Computed values

| Crystal | Space group | Theory | Remark | Compression modulus [GPa] |
|---|---|---|---|---|
| triclinic InSeO3F | #2 | SevenNet-0 (machine-learned potential) | - | 51 |
| Ag4Ga4S6TeSe | P1 | PET-MAD-S 1.6 (machine-learned potential) | - | 54 |
| hexagonal Mn5Ta | #189 | SevenNet-0 (machine-learned potential) | - | 250 |
| trigonal GaAlPSb | #156 | PET-OMAD-S (machine-learned potential) | - | 60 |
| rhombohedral CdHg3S3Te | #160 | PBEsol | - | 54 |
| triclinic C26H8I2F14N2O4 | #2 | HSE06+D3(BJ) | - | 9 |
| tetragonal Hg2Mg5S7 | #119 | SevenNet-0 (machine-learned potential) | - | 52 |
| Fe2CoGe | F-43m | PBEsol | - | 226 |
| CdCu8 | I4/mmm | r²SCAN | - | 144 |
| Lu4P3Bi | Pm-3m | PBEsol | - | 85 |
| Ir3GaC | Pm-3m | PBEsol | - | 283 |
| tetragonal La2Pd4P3 | #119 | r²SCAN | - | 128 |
| tetragonal RuCoCuAl | #99 | r²SCAN | - | 195 |
| rhombohedral BeHg3S2Te2 | #160 | r²SCAN | - | 51 |
| tetragonal Mn5GaAl4 | #123 | r²SCAN | doubtful: the cell is unstable against strain in DFT | 105 |
| cubic Pt7Pd | #225 | PBEsol | - | 280 |
| tetragonal Mg2GeTe4 | #121 | PBEsol | - | 22 |
| orthorhombic Y3Lu3Al2N | #42 | PET-MAD-S 1.6 (machine-learned potential) | - | 68 |
| monoclinic In3Ga2PAs4 | #8 | PET-OMAD-S (machine-learned potential) | - | 59 |
| PoSe2 | C2/m | r2SCAN+D3(BJ) | - | 28 |
| Ag8SbP2 | C2/m | PET-OMat-S (machine-learned potential) | - | 71 |
| LaAsO4 | I41/amd | MACE-MPA-0 (machine-learned potential) | - | 110 |
| TaNi3 | Pmmn | r²SCAN | - | 244 |
| tetragonal CsZn4Sb2As | #123 | PET-OMat-S (machine-learned potential) | - | 25 |